r²SCAN gives the Br_i defect in Ir [#225] (most stable site, Br next to 4 Ir) a shortest Br-Ir distance of 2.16 Å and a distance of Br from the nearest ideal Ir site of 1.67 Å.